DFT results

According to HSE06 on r²SCAN+rVV10 geometries, P21/c-Hf0.5Zr0.5O2 (εxx = εyy = -3% referred to the polar phase's (011) plane, this phase's own lowest-energy orientation, one SQS realization, Hf16Zr16O64) (remark: not checked against measurements) has an energy relative to the polar Pca21 film of -127.4 meV per formula unit. At the HSE06 on r²SCAN+rVV10 geometries level, monoclinic P21/c Hf0.5Zr0.5O2 with uncompensated V_O on 3.12% of the O sites (εxx = εyy = 0% referred to the polar phase's (111) plane, this phase's own lowest-energy orientation, one SQS realization, Hf16Zr16O62) (remark: not checked against measurements; the monoclinic phase is strongly distorted) shows an energy relative to the polar Pca21 film of 21.1 meV per formula unit.